Calculated properties

Q: What does r²SCAN ΔSCF give for a Ga atom (with a share of the trapped electrons; neighbours O at 1.88, 1.90, 1.98 and 2.01 Å; nearest metal In at 2.62 Å; 4.37 Å from the defect) at interstitial H (charge -1; as a hydroxyl; nearest metals Ga at 2.2 Å, In at 2.5 Å, Zn at 2.6 Å, Ga at 2.7 Å and Ga at 2.8 Å) in a-InGaZnO4 cooled at a rate of 3 × 10¹² K/s (remark: not checked against measurements; a learned potential made the glass; it may ionize in a larger cell; metals trap two of the electrons, and in HSE06 such forms are almost never as stable as charge +1; includes a lasting rearrangement of the glass; without the cell's charged background, about 0.2 eV higher per unit of positive charge)?
A: The core-level Ga 2p binding-energy shift (relative to its element's mean in the defect-free film) is -0.21 eV.

Task: estimate the HSE06 ΔSCF on r²SCAN geometries result for a Ga atom (with a share of the trapped electrons; neighbours O at 1.83, 1.87 and 1.96 Å; nearest metal Ga at 2.48 Å; 2.41 Å from the defect) at an O vacancy holding one H (charge -1; as H on metal; the missing O was bonded to 2 Ga and 1 Zn; nearest metals Ga at 1.9 Å, Zn at 1.9 Å, Ga at 2.4 Å, Zn at 3.2 Å and Ga at 3.3 Å) in amorphous gallium zinc oxide with an atomic Ga:Zn ratio of 1:1 (remark: not checked against measurements; a learned potential made the glass; metals trap two of the electrons, and in HSE06 such forms are almost never as stable as charge +1; without the cell's charged background, about 0.2 eV higher per unit of positive charge).
Answer: core-level Ga 2p binding-energy shift (relative to its element's mean in the defect-free film) -0.69 eV

Q: What does LAK ΔSCF on r²SCAN geometries give for a Ga atom (with a share of the trapped electrons; neighbours O at 1.82, 1.90 and 1.95 Å; nearest metal In at 2.71 Å; 1.67 Å from the defect) at an O vacancy (charge 0; the missing O was bonded to 1 In and 2 Ga; nearest metals In at 1.5 Å, Ga at 1.7 Å, Ga at 2.8 Å, Zn at 3.2 Å and Zn at 3.3 Å) in amorphous In-Ga-Zn oxide (In:Ga:Zn = 2:1:1) (remark: not checked against measurements; a learned potential made the glass)?
A: The core-level Ga 2p binding-energy shift (relative to its element's mean in the defect-free film) is -0.37 eV.

Task: estimate the r²SCAN ΔSCF result for a Ga atom (neighbours O at 1.82, 1.83, 1.85 and 1.91 Å; nearest metal Ga at 2.91 Å; 2.4 Å from the defect) at interstitial H (charge +1; as a hydroxyl; nearest metals Ga at 2.4 Å, Ga at 2.6 Å, In at 2.8 Å, Zn at 3.1 Å and In at 3.3 Å) in amorphous 1:1:2 indium-gallium-zinc oxide (remark: not checked against measurements; a learned potential made the glass; without the cell's charged background, about 0.2 eV higher per unit of positive charge).
Answer: core-level Ga 2p binding-energy shift (relative to its element's mean in the defect-free film) 0.26 eV

Q: What does r²SCAN ΔSCF give for a Ga atom (neighbours O at 1.84, 1.84 and 1.84 Å; H at 1.64 Å; nearest metal Zn at 2.97 Å; 1.64 Å from the defect) at an O vacancy holding two H (charge 0; as two H on metals; the missing O was bonded to 2 In, 1 Ga and 1 Zn; nearest metals In at 1.6 Å, Ga at 1.8 Å, Zn at 2.7 Å, In at 3.3 Å and Ga at 3.8 Å) in amorphous 1:3:2 indium-gallium-zinc oxide (remark: not checked against measurements; a learned potential made the glass; the structure isn't a minimum in HSE06; includes a lasting rearrangement of the glass)?
A: The core-level Ga 2p binding-energy shift (relative to its element's mean in the defect-free film) is -0.11 eV.

Q: What does HSE06 ΔSCF on r²SCAN geometries give for a Ga atom (with a share of the trapped electrons; neighbours O at 1.91, 1.99 and 2.05 Å; nearest metal In at 3.09 Å; 1.56 Å from the defect) at an O vacancy holding one H (charge -1; as H on metal; the missing O was bonded to 3 In and 1 Ga; nearest metals Ga at 1.6 Å, In at 2.2 Å, In at 2.4 Å, In at 2.5 Å and Ga at 3.4 Å) in amorphous 2:1:2 indium-gallium-zinc oxide (remark: not checked against measurements; a learned potential made the glass; the structure isn't a minimum in HSE06; it may ionize in a larger cell; metals trap two of the electrons, and in HSE06 such forms are almost never as stable as charge +1; without the cell's charged background, about 0.2 eV higher per unit of positive charge)?
A: The core-level Ga 2p binding-energy shift (relative to its element's mean in the defect-free film) is -0.68 eV.

Task: estimate the LAK ΔSCF on r²SCAN geometries result for a Ga atom (with a share of the trapped electrons; neighbours O at 1.86, 1.88 and 2.12 Å; nearest metal Zn at 2.49 Å; 1.48 Å from the defect) at an O vacancy (charge 0; the missing O was bonded to 1 Ga and 2 Zn; nearest metals Zn at 1.4 Å, Ga at 1.5 Å, Zn at 2.2 Å, Ga at 3.2 Å and Ga at 3.5 Å) in amorphous gallium zinc oxide with an atomic Ga:Zn ratio of 1:2 (remark: not checked against measurements; a learned potential made the glass).
Answer: core-level Ga 2p binding-energy shift (relative to its element's mean in the defect-free film) -0.42 eV

Task: estimate the HSE06 ΔSCF on r²SCAN geometries result for the F–S complex (F_O–S_O) in beta-gallia (charge +1, on the O site with 3 Ga at 1.84 to 1.94 Å, atom: Ga with 3 O at 1.81 to 1.83 Å and 1 F at 1.95 Å, 1.9 Å from the defect) (remark: such values missed their lab check, which had only other elements).
Answer: core-level Ga 2p binding-energy shift (relative to the same site in the perfect crystal) 0.97 eV and core-level Ga 2p binding-energy shift (relative to the mean over Ga's sites in the perfect crystal) 1.01 eV

Q: What does HSE06 ΔSCF on r²SCAN geometries give for the nearest metal to an H on metal at an O vacancy holding one H (charge -1; with two electrons trapped on metals) in amorphous 1:4:1 indium-gallium-zinc oxide (remark: not checked against measurements; a learned potential made the glass; without the cell's charged background, about 0.2 eV higher per unit of positive charge; some sites may ionize in a larger cell; some sites include a lasting rearrangement of the glass; most sites are probably less stable than at charge +1)?
A: The core-level Ga 2p binding-energy shift (relative to its element's mean in the defect-free film, mean over 6 sites where that is Ga) is -0.23 eV, the core-level Ga 2p binding-energy shift (relative to its element's mean in the defect-free film, lowest of 6 sites where that is Ga) is -0.54 eV, the core-level Ga 2p binding-energy shift (relative to its element's mean in the defect-free film, highest of 6 sites where that is Ga) is 0.35 eV, the core-level Ga 2p binding-energy shift (relative to its element's mean in the defect-free film, mean over the 3 sites where it's bonded to 3 O and 1 H) is -0.23 eV and the core-level Ga 2p binding-energy shift (relative to its element's mean in the defect-free film, mean over the 3 sites where it's bonded to 4 O and 1 H) is -0.24 eV.

Q: What does LAK ΔSCF on r²SCAN geometries give for a Ga atom (with a share of the trapped electrons; neighbours O at 1.84, 1.89 and 2.03 Å; nearest metal Ga at 2.57 Å; 1.54 Å from the defect) at an O vacancy (charge 0; the missing O was bonded to 3 Ga; nearest metals Ga at 1.4 Å, Ga at 1.5 Å, Ga at 2.3 Å, Ga at 2.7 Å and Ga at 3.4 Å) in amorphous In-Ga oxide (In:Ga = 1:5) (remark: not checked against measurements; a learned potential made the glass; includes a lasting rearrangement of the glass)?
A: The core-level Ga 2p binding-energy shift (relative to its element's mean in the defect-free film) is -0.15 eV.

Task: estimate the HSE06 ΔSCF result for a Ga atom (bonded to 4 O at 1.83 to 1.89 Å; 2.6 Å from the defect's centre; 0.8 Å into the amorphous InGaZnO4 from the interface) at an O vacancy with added 2 H (charge +4; 1.8 Å into the amorphous InGaZnO4 from the interface) in a stack of amorphous Al2O3 on amorphous InGaZnO4 (remark: atoms' shifts narrowly missed their lab check; one small model of the interface; includes a wider rearrangement of the stack; atoms move off their sites; the passivant doesn't stay bonded at the defect; the defect has rebonded away from its first site).
Answer: core-level Ga 2p binding-energy shift (relative to the mean line inside the amorphous InGaZnO4 without the defect) 1.05 eV

Q: What does HSE06 ΔSCF on r²SCAN geometries give for a Ga atom (with a share of the trapped electrons; neighbours O at 1.86, 1.88 and 1.94 Å; nearest metal In at 2.66 Å; 1.47 Å from the defect) at an O vacancy (charge 0; the missing O was bonded to 3 In and 1 Ga; nearest metals Ga at 1.5 Å, In at 1.8 Å, In at 2.4 Å, In at 3.3 Å and Ga at 3.3 Å) in amorphous indium gallium oxide with an atomic In:Ga ratio of 3:1 (remark: not checked against measurements; a learned potential made the glass)?
A: The core-level Ga 2p binding-energy shift (relative to its element's mean in the defect-free film) is -0.40 eV.

Task: estimate the HSE06 ΔSCF on r²SCAN geometries result for a metal with a share of the trapped electrons at an O vacancy (charge 0) in amorphous 3:1:2 indium-gallium-zinc oxide (remark: not checked against measurements; a learned potential made the glass; some sites include a lasting rearrangement of the glass).
Answer: core-level Ga 2p binding-energy shift (relative to its element's mean in the defect-free film, mean over 5 sites where that is Ga) -0.32 eV, core-level Ga 2p binding-energy shift (relative to its element's mean in the defect-free film, lowest of 5 sites where that is Ga) -0.63 eV, core-level Ga 2p binding-energy shift (relative to its element's mean in the defect-free film, highest of 5 sites where that is Ga) -0.10 eV and scatter (1σ) of the core-level Ga 2p binding-energy shift (over 5 sites where that is Ga) 0.25 eV

Task: estimate the r²SCAN ΔSCF result for a Ga atom (neighbours O at 1.80, 1.83 and 1.86 Å; H at 1.70 Å; nearest metal Ga at 3.18 Å; 1.7 Å from the defect) at an O vacancy holding two H (charge +2; as one H on metal and a hydroxyl; the missing O was bonded to 1 In and 2 Ga; nearest metals Ga at 1.8 Å, Ga at 1.9 Å, In at 2.4 Å, Ga at 3.4 Å and In at 3.8 Å) in amorphous indium gallium oxide with an atomic In:Ga ratio of 1:1 (remark: not checked against measurements; a learned potential made the glass; without the cell's charged background, about 0.2 eV higher per unit of positive charge).
Answer: core-level Ga 2p binding-energy shift (relative to its element's mean in the defect-free film) 0.78 eV

Task: estimate the HSE06 ΔSCF on r²SCAN geometries result for Si on Ga's site in zinc-blende GaP (F-43m) (charge +1, atom: Ga with 4 P at 2.35 to 2.40 Å, 3.9 Å from the defect) (remark: such values missed their lab check, which had only other elements).
Answer: core-level Ga 2p binding-energy shift (relative to the perfect crystal) 0.35 eV

Q: What does HSE06 ΔSCF on r²SCAN geometries give for interstitial W in zinc-blende GaAs (F-43m) (charge 0, atom: Ga with 4 As at 2.41 to 2.50 Å and 1 W at 2.56 Å, 2.6 Å from the defect) (remark: such values missed their lab check, which had only other elements; one k-point can split like atoms by about 0.3 eV)?
A: The core-level Ga 2p binding-energy shift (relative to the perfect crystal) is -0.19 eV.